According to r2SCAN with half a core hole, an O atom (neighbours Ga at 1.85 Å (which has 4 O), Zn at 1.95 Å (4 O), In at 2.09 Å (4 O); 3.35 Å from the defect) at an O vacancy (charge 0; the missing O was bonded to 1 In, 2 Ga and 1 Zn; nearest metals Ga at 1.6 Å, In at 1.6 Å, Zn at 1.9 Å, Ga at 3.2 Å and Ga at 3.2 Å) in amorphous In-Ga-Zn oxide (In:Ga:Zn = 1:2:1) (1 eV broadening, energy scale calibrated to ZnO's measured peak) (remark: not checked against measurements; a learned potential made the glass; includes a lasting rearrangement of the glass) has a peak cross-section of the O K-edge absorption (the only peak) of 1.31 Mb.

At the r2SCAN with half a core hole level, an O atom (neighbours Zn at 1.93 Å (which has 4 O), Zn at 2.08 Å (4 O), In at 2.13 Å (4 O), In at 2.48 Å (6 O); 1.81 Å from the defect) at an O vacancy (charge +2; the missing O was bonded to 4 In; nearest metals In at 2.2 Å, In at 2.5 Å, In at 2.6 Å, In at 2.6 Å and Zn at 2.9 Å) in amorphous oxide of In and Zn in the atomic ratio 1:3 (spectral broadening 1 eV, measured ZnO peak used as the energy calibration standard) (remark: not checked against measurements; a learned potential made the glass) shows a peak cross-section of the O K-edge absorption (1st of 2 peaks) of 1.21 Mb and a peak cross-section of the O K-edge absorption (2nd of 2 peaks) of 0.43 Mb.

According to LAK with a full core hole on r2SCAN geometries, an O atom (neighbours Ga at 1.82 Å (which has 4 O), Zn at 1.99 Å (4 O), In at 2.09 Å (5 O)) in amorphous InGaZnO4 of low density (5.53 g/cm³) (defect-free, quenched sample 3, 1 eV broadening, energy scale calibrated to ZnO's measured peak) (remark: not checked against measurements; a learned potential made the glass) has a peak cross-section of the O K-edge absorption (1st of 2 peaks) of 1.12 Mb and a peak cross-section of the O K-edge absorption (2nd of 2 peaks) of 0.42 Mb.

According to r2SCAN with half a core hole, an O atom (neighbours Zn at 1.90 Å (which has 4 O), Zn at 1.92 Å (4 O), Zn at 2.00 Å (4 O), Zn at 2.01 Å (5 O)) in In-Ga-Zn oxide (amorphous, 4:2:3 metal atomic ratio) (non-defective cell, melt-quench realization 1, spectrum broadened by 1 eV, photon energies calibrated using the experimental ZnO peak) (remark: not checked against measurements; a learned potential made the glass) has a peak cross-section of the O K-edge absorption (1st of 3 peaks) of 1.25 Mb, a peak cross-section of the O K-edge absorption (2nd of 3 peaks) of 1.14 Mb and a peak cross-section of the O K-edge absorption (3rd of 3 peaks) of 0.62 Mb.

According to LAK with a full core hole on r2SCAN geometries, an O atom (neighbours Ga at 1.81 Å (which has 5 O), In at 2.13 Å (6 O), In at 2.18 Å (6 O)) in amorphous In-Ga-Zn oxide (In:Ga:Zn = 3:1:1) (defect-free, quenched sample 1, 1 eV broadening, energy scale calibrated to ZnO's measured peak) (remark: not checked against measurements; a learned potential made the glass) has a peak cross-section of the O K-edge absorption (1st of 2 peaks) of 1.26 Mb and a peak cross-section of the O K-edge absorption (2nd of 2 peaks) of 0.81 Mb.

At the LAK with a full core hole on r2SCAN geometries level, an O atom (neighbours Ga at 1.95 Å (which has 4 O), Zn at 2.09 Å (4 O), In at 2.13 Å (5 O), In at 2.28 Å (6 O); 2.47 Å from the defect) at an O vacancy (charge +2; the missing O was bonded to 3 In; nearest metals In at 2.2 Å, In at 2.9 Å, In at 3.0 Å, Zn at 3.1 Å and Ga at 3.6 Å) in In-Ga-Zn oxide (amorphous, 2:1:2 metal atomic ratio) (spectral broadening 1 eV, measured ZnO peak used as the energy calibration standard) (remark: not checked against measurements; a learned potential made the glass) shows a peak cross-section of the O K-edge absorption (1st of 2 peaks) of 1.03 Mb and a peak cross-section of the O K-edge absorption (2nd of 2 peaks) of 0.95 Mb.

According to r2SCAN with a full core hole, an O atom (of a hydroxyl; neighbours Zn at 2.14 Å (which has 5 O), In at 2.18 Å (6 O), In at 2.37 Å (6 O); H at 0.967 Å; 0.97 Å from the defect) at interstitial H (charge +1; as a hydroxyl; nearest metals Zn at 2.5 Å, Zn at 2.6 Å, In at 2.7 Å, In at 2.8 Å and Ga at 2.9 Å) in In-Ga-Zn oxide (amorphous, 1:1:2 metal atomic ratio) (spectral broadening 1 eV, measured ZnO peak used as the energy calibration standard) (remark: not checked against measurements; a learned potential made the glass; includes a lasting rearrangement of the glass) has a peak cross-section of the O K-edge absorption (1st of 3 peaks) of 1.30 Mb, a peak cross-section of the O K-edge absorption (2nd of 3 peaks) of 0.89 Mb and a peak cross-section of the O K-edge absorption (3rd of 3 peaks) of 0.46 Mb.

According to LAK with a full core hole on r2SCAN geometries, an O atom (neighbours Zn at 1.86 Å (which has 3 O), In at 2.17 Å (5 O), In at 2.21 Å (5 O), Zn at 2.35 Å (5 O)) in In-Ga-Zn oxide (amorphous, 3:1:2 metal atomic ratio) (non-defective cell, melt-quench realization 3, spectrum broadened by 1 eV, photon energies calibrated using the experimental ZnO peak) (remark: not checked against measurements; a learned potential made the glass) has a peak cross-section of the O K-edge absorption (1st of 3 peaks) of 1.10 Mb, a peak cross-section of the O K-edge absorption (2nd of 3 peaks) of 0.64 Mb and a peak cross-section of the O K-edge absorption (3rd of 3 peaks) of 0.67 Mb.